Calculated properties

Mn2Zn2C in No. 164 by DFT-r2SCAN → shear modulus 87 GPa, Young's modulus 214 GPa
Sc2TaNiOs4B2 in No. 127 by DFT-r2SCAN → shear modulus 138 GPa, Young's modulus 350 GPa
Ti5V2N8 in I4/mmm by DFT-r2SCAN → shear modulus 191 GPa, Young's modulus 459 GPa
MgMoO3 in Pnma by r2SCAN+U → shear modulus 86 GPa, Young's modulus 225 GPa
Ta3BC2 in No. 47 by DFT-r2SCAN → shear modulus 199.2 GPa, Young's modulus 494 GPa
tistarite (Ti2O3) by DFT-r2SCAN → shear modulus 97 GPa, Young's modulus 256 GPa [observed: shear modulus = 94.5 GPa]
CoHfO3 in No. 62 by r2SCAN+U → shear modulus 71 GPa, Young's modulus 189 GPa
BaV4O6 in No. 123 by DFT-r2SCAN → shear modulus 123 GPa, Young's modulus 302 GPa
MgSe in No. 223 by r2SCAN+rVV10 → shear modulus 9 GPa, Young's modulus 26 GPa
NaCl-type SnSb by r2SCAN+rVV10 → shear modulus 33.4 GPa, Young's modulus 84.9 GPa
Nd2Cu3O6 in No. 12 by r2SCAN+U → shear modulus 63 GPa, Young's modulus 167 GPa
Sr3Co2O6 in No. 68 by r2SCAN+U → shear modulus 59 GPa, Young's modulus 151 GPa
Li3B4O6N in No. 9 by DFT-r2SCAN → shear modulus 142 GPa, Young's modulus 344 GPa
ZnIn2SnSb4 in I-42m by r2SCAN+rVV10 → shear modulus 24 GPa, Young's modulus 63 GPa
cubic perovskite SrCrO3 by DFT-r2SCAN → shear modulus 113.7 GPa, Young's modulus 285 GPa
Mn3CuPo4 in No. 111 by DFT-r2SCAN → shear modulus 8 GPa, Young's modulus 19 GPa
Mg2Ta9Be36C28 in No. 123 by DFT-r2SCAN → shear modulus 211 GPa, Young's modulus 482 GPa
Al7Te10 in R32 by r2SCAN+rVV10 → shear modulus 17 GPa, Young's modulus 41 GPa
Ti13Ga3B20 in No. 47 by DFT-r2SCAN → shear modulus 196.9 GPa, Young's modulus 455 GPa
ZrTaN3 in No. 62 by DFT-r2SCAN → shear modulus 147.1 GPa, Young's modulus 375 GPa
Ba8MgCr2TiRu4O24 in No. 123 by DFT-r2SCAN → shear modulus 103 GPa, Young's modulus 255 GPa
Hf3Fe6H8 in No. 88 by DFT-r2SCAN → shear modulus 67 GPa, Young's modulus 176 GPa
Ga2Nb3S6 in No. 155 by r2SCAN+rVV10 → shear modulus 29 GPa, Young's modulus 69 GPa
Si3N4 in No. 121 by DFT-r2SCAN → shear modulus 137 GPa, Young's modulus 339 GPa [observed: Si3N4 (phase not stated): shear modulus = 123 GPa (isotropic average), Young's modulus = 310 GPa (bulk ball)]
Mn3RhH in P-4m2 by DFT-r2SCAN → shear modulus 51 GPa, Young's modulus 133 GPa
TaMn in No. 141 by DFT-r2SCAN → shear modulus 84 GPa, Young's modulus 212 GPa
Na3La9Gd4Ru4I20 in No. 1 by DFT-r2SCAN → shear modulus 10 GPa, Young's modulus 26 GPa
YFeB in No. 129 by DFT-r2SCAN → shear modulus 32 GPa, Young's modulus 86 GPa
MoRe2Si in No. 225 by DFT-PBEsol → shear modulus 77 GPa, Young's modulus 213 GPa
ordered Sb2Se0.75S2.25 in No. 2 by r2SCAN+rVV10 → shear modulus 16 GPa, Young's modulus 41 GPa
Ti4GaB6 in No. 187 by DFT-r2SCAN → shear modulus 188.5 GPa, Young's modulus 435 GPa
TiTa2V2C4As in No. 194 by DFT-PBEsol → shear modulus 185.6 GPa, Young's modulus 453 GPa